In0.3125Ga0.6875As0.1875Sb0.8125/Zn0.3125Cd0.6875Se heterostructure on a (110) GaSb substrate
functional: HSE06 + spin-orbit coupling
remark: this method failed a lab check: barrier for electrons
ΔEc (Zn0.3125Cd0.6875Se relative to In0.3125Ga0.6875As0.1875Sb0.8125): -0.338 eV